## α-cristobalite SiO2(101) with 4.9 single silanols per nm², reaction O-Zr(C5H5)(NMe2)(OH)* + H2O → O-Zr(C5H5)(OH)2* + HNMe2 (co-reactant's ligand exchange; following O-H* + ZrCp(NMe2)3 → O-Zr(C5H5)(NMe2)2* + HNMe2 and then O-Zr(C5H5)(NMe2)2* + H2O → O-Zr(C5H5)(NMe2)(OH)* + HNMe2; the grafted Zr is bonded to one O of the surface), 1.63 nm² cell
RPBE//r2SCAN+rVV10 results
remark: not checked against measurements
E(pre-reaction complex) − E(surface) − E(gas-phase reactant): -0.24 eV
reaction energy from separated reactants to separated products: -0.90 eV
energy change on going from infinitely separated reactants to surface-bound products, before any desorb: -0.69 eV
ΔE for desorption of the volatile product: -0.21 eV